DFT results

ThUTc4 (F-43m) | r2SCAN meta-GGA | magnetic moment per atom: 0.05 Bohr magnetons per atom